Simulation summary

[harmonic transition-state theory on RPBE//rev-vdW-DF2] reaction Ru(cymene)(chd)* → Ru(cymene)* + chd* on Ru(0001) precovered with 0.6 cymene per nm², 1.59 nm² cell, chd: 1,3-cyclohexadiene, cymene: p-cymene (remark: DFT didn't follow the whole path; the saddle is mainly another motion than the bond's breaking; may be too fast, as any rise to the separated fragments isn't counted; the reactant is unbound in this method, so this means little): log10(k_1/s⁻¹), forward step, T = 200 °C = -27.5, log10(k_1/s⁻¹), forward step, T = 300 °C = -20.3, log10(k_1/s⁻¹), forward step, T = 400 °C = -15.1
[harmonic transition-state theory on rev-vdW-DF2] the reaction Al(CH3)2F* → Al(CH3)2* + F* on Mo(111) (remark: this method missed its lab check on barriers): log10(k_1/s⁻¹), forward step, T = 200 °C = 5.0, log10(k_1/s⁻¹), forward step, T = 300 °C = 6.4, log10(k_1/s⁻¹), forward step, T = 400 °C = 7.4, 300 °C reverse rate constant per site at unit coverages, log10(k/s⁻¹) = 10.6, log₁₀ of the surface reaction probability per collision from the gas phase at 300 °C = 0.0